Simulation summary

HSE06-D3(BJ)//r2SCAN+rVV10 run on α-cristobalite SiO2(101) with 4.9 single silanols per nm², reaction O-H* + Si(nPr)(OMe)3 → O-Si(OMe)3* + C3H8 (first ligand exchange), 1.63 nm² cell (remark: not checked against measurements) finished: adsorption energy of the reactant before it reacts (negative values mean binding) = -1.19 eV, overall reaction energy, from separated reactants to separated products = -1.98 eV, reaction energy at the most stable site found, from separated reactants to separated products = -2.13 eV, reaction energy excluding product desorption (separated reactants to adsorbed products) = -2.09 eV, product desorption energy = 0.12 eV
HSE06-D3(BJ)//r2SCAN+rVV10 run on hydroxylated α-Al2O3(0001), with 5.1 terminal OH and 5.1 bridging OH per nm², reaction O-H* + SiMe3(NMe2) → O-SiMe3* + HNMe2 (first ligand exchange), 1.37 nm² cell (remark: not checked against measurements) finished: adsorption energy of the reactant before it reacts (negative values mean binding) = -0.75 eV, overall reaction energy, from separated reactants to separated products = -1.06 eV, reaction energy excluding product desorption (separated reactants to adsorbed products) = -1.42 eV, product desorption energy = 0.36 eV
r2SCAN+rVV10 run on clean Si(001)-(2×1) surface, ε_xx = ε_yy = −3.0%, reaction SiHCl3(g) → SiHCl2* + Cl* (dissociative adsorption; the two halves go to the two atoms of one dimer) at whichever two nearby dimer atoms give the lowest path (bare Si and bare Si), 2.22 nm² cell (remark: not checked against measurements) finished: adsorption energy of the reactant before it reacts (negative values mean binding) = -0.41 eV, E_rxn (product vs. separated reactants) = -2.40 eV
RPBE//r2SCAN+rVV10 run on Si0.5Ge0.5(100)(2×1) with one F per dimer atom, etch step F2(g) → F (on its neighbour Si and a further Si) + F (on its neighbour Si), with the surface's Si-Si parted (the first reaction of F2 near the Ge-Si dimer bond of (*Si)2(*SiF)GeF), at a site where one Ge atom starts bonded to F at 1.74, Si at 2.40, Si at 2.41, Si at 2.46 Å, 1.22 nm² cell (remark: not checked against measurements; one random arrangement of the alloy) finished: ΔE_ads before reaction (negative if bound) = 0.23 eV, product energy with respect to the separated reactants = -5.21 eV